First-principles data

Compound & Case & Method & Remark & Energy relative to AbbA BaC stacking [meV per unit cell] & Interlayer spacing between the facing atomic planes [Å] \\
\hline
single-layer GaSe capped with an antiparallel SnSe$_2$ monolayer in the AbbA CbA arrangement & stacking notation starts at the bottom, capitals mark anions, common in-plane lattice imposed on the layers & optB86b-vdW & not checked against measurements; sensitive to the choice of valence shells & -8.63 & 3.072 \\
an antiparallel bilayer of CdI2-type PbCl2 on InSe midway between AbbA BaC and AbbA CbA stacking & sites lettered from the bottom, anions in capitals, strained to a common lattice & optB86b-vdW & not checked against measurements; sensitive to the choice of valence shells & 18.34 & 3.101 \\